Computed values

free pair of neutral lithium and selenium atoms, lowest state identified, atoms colliding head-on, vs. initial relative kinetic energy by scalar-relativistic r2SCAN (remark: not checked against measurements) -> minimum interatomic separation R_min in a collision at 1000 eV 0.2794 angstrom, minimum interatomic separation R_min in a collision at 3000 eV 0.1656 angstrom
the second intermediate in the aqueous cleavage of the Ge-O bond of GeF3-OSiH3 (a cluster model of SiGe's oxide) by F⁻, 3 further explicit waters, etchant at 1 mol/L, associative path; at this point: adduct by ωB97M-V/SMD//B3LYP-D4 -> bond order (Wiberg) of the Ge–O linkage to the departing fragment 0.58, intrinsic atomic orbital partial charge on the central germanium atom 1.84 e, charge of the departing O atom in the intrinsic atomic orbital basis -0.98 e
slab model of the orthorhombic Pca21 Hf₀.₅Zr₀.₅O₂ (001) surface (free-standing, 6 cation layers), 2 F in place of one O at a substitution density of 2 per 26 Å² on each surface, polar axis [001], Hf and Zr occupying alternate planes, face polarity assigned from the original cut by one-shot HSE06 on r2SCAN+rVV10 orbitals and geometries (remark: not checked against measurements; the film left that phase as it relaxed, and what it became depends on the search; rough, as the bare film leaves this phase) -> reaction energy ΔEr of the pristine film with HF, releasing H₂O, per O replaced by 2 F (negative if favourable) -2.441 eV
gaseous LaCp2(CF3) by PBE0-D3(BJ) -> minimum La-C distance from the central atom to a ligand 2.550 angstrom, longest lanthanum-carbon distance from centre to ligand 2.796 angstrom, q_IAO of the central La 1.13 e, q(La) of the central atom from Bader analysis 1.92 e
a-In–Ga–Zn–O with cation ratio In:Ga:Zn = 1:2:1, Ga atom (bonded to 4 O; 3.95 Å from the defect) at an O vacancy holding one H (charge -1; as H on metal; the missing O was bonded to 3 Ga; nearest metals In at 1.6 Å, Zn at 1.7 Å, In at 2.6 Å, Ga at 2.7 Å and Zn at 3.9 Å) by r2SCAN meta-GGA (remark: not checked against measurements; a learned potential made the glass; metals trap two of the electrons, and in HSE06 such forms are almost never as stable as charge +1; without the cell's charged background, about 0.2 eV higher per unit of positive charge; with the core hole its sign may differ) -> initial-state contribution to the Ga 1s binding energy shift from the average over Ga atoms in the defect-free film 0.28 eV, change in the atom's initial-state Ga 1s binding energy on introducing the defect 0.03 eV
wurtzite GaN co-doped with Mg (8.33% of cation sites) and Si (8.33% of cation sites), zero stress, one Ga₄₀Mg₄Si₄N₄₈ SQS supercell, best unconstrained minimum-energy path found for switching 48 f.u. by DFT-LDA (remark: not checked against measurements) -> ferroelectric switching barrier 106.7 meV per formula unit
the gas-phase reaction SiI3OC(CH3)(CHC(CH3)(O)) → CH3C(O)CHCCH2 + SiI3OH by r2SCAN+rVV10//PBE0-D3(BJ) (remark: the same calculation in ωB97M-V missed its lab check on main-group barriers) -> activation enthalpy at 298 K (one step) 292.8 kJ mol⁻¹
OH-terminated amorphous SiO₂ (4.1 OH nm⁻²), reaction O-H* + Zr(NMe2)4 → O-Zr(NMe2)3* + HNMe2 (Zr(NMe2)4 = tetrakis(dimethylamido)zirconium) at a full inhibitor layer of (dimethylamino)trimethylsilane (bound by SiMe3(NMe2) + H* → SiC3H9* + C2H7N; 2.8 per nm²), less one molecule per cell,, at a gas pressure of 10 Pa, in a 1.45 nm² simulation cell by transition-state theory on HSE06-D3(BJ)//r2SCAN+rVV10 (remark: not checked against measurements; from a constrained structure, not a true saddle; one patch of a glass that a learned potential made; the slab has a lower form; with estimated vibrations) -> Arrhenius activation energy of the surface reaction starting from the adsorbed state at 250 °C 0.34 eV, log10 k_fwd (k_fwd in s⁻¹, adsorbed reactant) at 250 °C 6.5, log10 of the backward rate constant (s⁻¹) at 250 °C 0.8, base-10 logarithm of the reactive sticking coefficient, 250 °C -5.4